Simulation summary

We ran DFT-PBEsol on Rh_Ta in D022 TaPd3 in I4/mmm, #139 (1 of 9 replaced) and found that its substitution energy is 2.0 eV.
When Lu_Ta (site 1 of 2) in 6R-TaS2 (1 of 8 replaced) is calculated with SevenNet-0 (machine-learned potential) (remark: doubtful: it includes the strain energy of another functional's geometry), the substitution energy is -0.8 eV.
When Ta_Zr in Cu1 Ni1 Zr4 in I422, #97 (1 of 16 replaced) is calculated with SevenNet-0 (machine-learned potential), the substitution energy is 0.3 eV.
When Hg_Al in Al1 Ge1 H1 Sr1 in P3m1, #156 (1 of 18 replaced) is calculated with r2SCAN+D3(BJ) (remark: doubtful: it includes the strain energy of another functional's geometry), the substitution energy is 1.3 eV.